{"compound": "ScY2AlN4 (scandium yttrium aluminum nitride)", "space_group": "P-42m", "system": "point defect V(Sc)^{0}, 32-atom host supercell", "method": "mBJ", "net spin magnetisation per cell [μ_B]": 3, "largest local spin magnetic moment μ_spin [μ_B]": 0.480}